First-principles data

triclinic C16H20F12O4 (space group P-1, #2) was studied in r²SCAN+rVV10 shifted to the HSE06 gap, where its RI (long-wavelength limit) equals 1.50, its electronic part of the relative permittivity (εel) equals 2.24, its refractive index at 589 nm equals 1.50, its double refraction at long wavelengths equals 0.033, its birefringence (λ = 589 nm) equals 0.034 and its Vd equals 89.
monoclinic Cd1 In1 Li1 O3 (space group P2_1/m, #11) was studied in r2SCAN, where its E above hull equals 52 meV/atom, its cohesive energy equals 3.93 eV per atom and its volumetric mass density equals 6.51 g/cm^3.
Y6PtSb2 (space group P-62m) was studied in r²SCAN+rVV10, where its zz component of the Sb electric-field-gradient tensor in its principal axis system equals -2.79 ×10²¹ V/m², its quadrupole asymmetry parameter for antimony equals 0.00, its modulus of the antimony nuclear quadrupole coupling e²Qq/h equals 36.6 MHz and its highest NQR transition frequency for Sb equals 11.0 MHz.
tetragonal Bi1 In1 Ir2 Nb2 (space group I-42d, #122) was studied in r²SCAN with spin–orbit coupling, where its valence-band spin-splitting energy equals 0.00 meV, its valence-band spin-splitting constant equals 0.09 eV Å and its conduction-band spin splitting equals 0.00 meV.
orthorhombic Al4 La3 Si4 (space group Immm, #71) was studied in r2SCAN, where its V/N equals 21.4 A^3/atom.
Within r2SCAN, Ir-193 Mossbauer data on orthorhombic Co1 Ir1 La2 (space group Amm2, #38) is found to have an Ir Mössbauer isomer shift with respect to iridium metal of 2.31 mm/s.
Within r²SCAN+rVV10, the 121Sb Mössbauer spectrum of CaAgSb (space group P21/m) is found to have an average isomer shift relative to InSb of 1.49 mm/s.
orthorhombic Ag3 S2 (space group Fdd2, #43) was studied in r2SCAN, where its color coordinate L* equals 56, its CIELAB a* equals 12, its CIELAB b* equals 7 and its colour coordinate C* (CIELAB) equals 14.
La3AuN (space group Cmcm) was studied in r²SCAN+rVV10, where its average Bader volume per La atom equals 25.1 Å^3, its average Bader volume per Au atom equals 37.0 Å^3 and its average Bader volume per N atom equals 15.2 Å^3.
monoclinic Hf1 O8 P2 Yb1 (space group C2/m, #12) was studied in r2SCAN, where its P–O nearest-neighbor distance equals 1.50 Å, its Hf–O nearest-neighbor distance equals 2.03 Å and its Yb–O nearest-neighbor distance equals 2.37 Å.
Within HSE06, orthorhombic Ba1 Eu1 Na1 O9 Si3 (space group P2_12_12_1, #19) is found to have a calculated smallest valence-to-conduction band separation at the same k-point of 3.76 eV.
tetragonal F6 K2 Mg1 Ni1 (space group P4/mmm, #123) was studied in r²SCAN+U, where its E above hull equals 1 meV/atom and its volumetric mass density equals 3.57 g/cm^3.